Simulation summary

SnPt2S3Se3 in P3m1, -0.75% uniaxial strain along [11-20] | GLLB-SC | calculated band gap: 0.89 eV